Computed values

When sodium orthotellurate (space group R-3, No. 148) is calculated with derived from diffusion Monte Carlo on cohesion (with LDA's fixed nodes) and from the RPA on formation and cohesion (on r²SCAN's orbitals), the amount by which the random phase approximation underestimates the cohesive energy is 0.09 eV/atom. We ran evGW0 on sulfur(VI) fluoride (space group C2/m, No. 12) and found that its theoretical band gap is 13.51 eV. We ran r2SCAN meta-GGA on CeAlSi₂ (space group P-3m1, No. 164) and found that its theoretical band gap is 0.00 eV. When Sr3Sc4O9 (space group R3) is calculated with HSE06 hybrid DFT, the enthalpy of formation is -3.36 eV/atom. We ran r2SCAN meta-GGA on Ba₂CaSi₄P₆ (space group P2₁/m, No. 11) (no spin) and found that its bulk modulus B is 53 GPa. We ran r²SCAN+rVV10 on NaTi₄Te₈ (space group R-3m, No. 166) and found that its density is 5.35 g/cm³, its energy above the lowest-energy combination of other phases is 17 meV per atom, its cohesive energy is 4.00 eV/atom and its electronic density of states at the Fermi level N(EF) is 0.44 per eV per atom. We ran r2SCAN meta-GGA on FeNi7 (space group P4/mmm) and found that its enthalpy of formation is -0.06 eV/atom. We ran r²SCAN+rVV10 on CuCdGaS₃ (space group I-42d, No. 122) and found that its magnetic moment is 0.00 μB per atom. When Sr₃Pd₃Ga₂ (space group Pnma, No. 62) is calculated with r2SCAN meta-GGA, the cell volume per atom is 24.5 Å³ per atom. When Rb₃TaTe₃Se (space group R3m, No. 160) is calculated with r²SCAN+rVV10, the density is 4.61 g/cm³, the energy above the lowest-energy combination of other phases is 34 meV per atom and the cohesive energy is 3.65 eV/atom. When Zn₃BeTe₄ (space group P-43m, No. 215) is calculated with r²SCAN+rVV10, the enthalpy of formation is -0.50 eV/atom. We ran r2SCAN meta-GGA on Mo₃Mn₃B₈ (space group Pmm2, No. 25) and found that its shear modulus is 160 GPa and its Young's modulus is 390 GPa.